Computed values

crystal & space group & system & functional & result & measured \\
\hline
hexagonal MgB2 & - & ε_[1-100] = +3%, uniaxial & DFT (PBE) & lattice constant a 3.141 Å; lattice constant c 3.509 Å; density 2.589 g/cm³; mean distance to the nearest neighbour 2.029 Å; shortest distance from Mg to its first shell of neighbours 2.497 Å; longest distance from Mg to its first shell of neighbours 2.543 Å & unstrained MgB2 (P6/mmm): density = 2.57 g/cm³; unstrained MgB2 (hexagonal, P6/mmm): a = 3.086, c = 3.524 Å \\
rhombohedral In4PAs2Sb & R3m & - & DFT (PBE) & volume 30.5 Å³ per atom & - \\